Calculated properties

1. CaGaB3O7 in Cmme: r2SCAN meta-GGA high-frequency dielectric constant 3.16, lowest zone-centre optical mode frequency 109 cm⁻¹, maximum zone-center phonon frequency with LO-TO splitting 1369 cm⁻¹